Calculated properties

We ran r2SCAN with HSE06 band edges on vanadium replacing Ga in ordered Ga₀.₂₅Al₀.₇₅P (P4̄3m) (ordered alloy, chemical potentials referenced to the elemental phases) (remark: not checked against measurements) and found that its defect formation energy at mid-gap is 0.76 eV and its energetically most favorable charge state, Fermi level halfway between VBM and CBM is 0.00 e. When the point defect Sn_Sb in orthorhombic Sb₂S₃ (Wyckoff 4c, CN = 5 (S), d_avg = 2.70 Å, μi = μi(elemental phase)) is calculated with HSE06 (remark: not checked against measurements), the defect formation energy at mid-gap is -0.14 eV, the energetically most favorable charge state, Fermi level halfway between VBM and CBM is -1 e, the charge-state +1 formation energy (EF at the VB maximum) is -0.51 eV and the charge-state -1 formation energy (EF at the VB maximum) is 0.78 eV. When the point defect Sc_Y in YAG (Y₃Al₅O₁₂) (Ia3̄d) (atoms exchanged with reservoirs of the pure elements) is calculated with r2SCAN with HSE06 band edges (remark: not checked against measurements), the defect formation energy at mid-gap is 0.72 eV and the energetically most favorable charge state, Fermi level halfway between VBM and CBM is 0.00 e. When the point defect Ge_Zn in zinc-blende ZnS (F4̄3m) (atoms exchanged with reservoirs of the pure elements) is calculated with rev-vdW-DF2 with HSE06 band edges (remark: not checked against measurements), the defect formation energy at mid-gap is 2.28 eV and the energetically most favorable charge state, Fermi level halfway between VBM and CBM is 0.00 e.